First-principles data

[LDA] Zr6CO2 [P-31m], (10-10) surface, 14.6 Å film (remark: doubtful: it includes the strain energy of another functional's geometry): E_surf = 1.85 J/m²
[SCAN+rVV10] WAlO4 [Cmmm, No. 65], cadmium at the tungsten position, 1 in 4: density of states within about 0.4 eV of the Fermi energy = 0.003 states/eV per atom
[vdW-DF2] Au2Ag12In5, thin film exposing the (100) face, about 13 Å thick (on the ordered crystal's own axes), with Sn for the outermost In: density of states within about 0.2 eV of the Fermi energy = 0.345 states/eV per atom
[HSE06] IrRh2CoAl4 [R-3m] (remark: doubtful: it includes the strain energy of another functional's geometry): enthalpy of formation = -1.07 eV atom⁻¹
[PET-OMat-S (machine-learned potential)] Ta3Mo2 [I4/mmm, No. 139], lead at the molybdenum position, 1 in 10: substitutional energy = 1.90 eV
[r2SCAN] NiO [R-3m], V substituting for Ni, 1 in 26: total spin magnetic moment of the cell = 1 Bohr magnetons, largest single-site spin moment (m_max) = 2.281 Bohr magnetons
[MS0] ordered NiSe1.5S0.5 [C2/m, No. 12] (remark: doubtful: it includes the strain energy of another functional's geometry): enthalpy of formation = -0.28 eV atom⁻¹
[rVV10] NpOI [P4/nmm], sheet, 2 layers: largest single-site spin moment (m_max) = 3.314 Bohr magnetons
[HSE06] Pd2SeS3 [P21] (remark: doubtful: it relaxed to a cell whose proportions differ from the given one's by over 8%): calculated direct gap E_g,dir = 2.274 eV
[PBEsol] Ti2CrN3 [P-3m1], neutral N vacancy (site 2 of 3), 48-atom cell, from the pure elements: defect formation energy = 1.80 eV
[evGW0@r²SCAN] ordered MoS1.5Te0.5 [P-3m1, No. 164]: calculated maximum gap around the Fermi energy = 0.585 eV, calculated ε(lowest unoccupied) − ε(highest occupied) = 0.585 eV
[SG4] Ti4VGa5 [P4/mmm, No. 123] (remark: doubtful: it includes the strain energy of another functional's geometry): enthalpy of formation = -0.48 eV atom⁻¹
[PBEsol] (110) AlBiS2 surface [P2/c, No. 13], 9.6 Å film: VBM depth below vacuum = 5.31 eV
[r2SCAN] Sr2AgGa3Al4 [P-4m2], Cd substituting for Ag, 1 in 4: density of states within about 0.4 eV of the Fermi energy = 0.238 states/eV per atom
[HSE06] (110) VMo surface [P4/nmm, No. 129], 10.8 Å film: vacuum work function = 4.74 eV
[r²SCAN+SOC] (11-20) HgSbAs surface [P3m1, No. 156], 15.8 Å film: density of states within about 0.2 eV of the Fermi energy = 0.127 states/eV per atom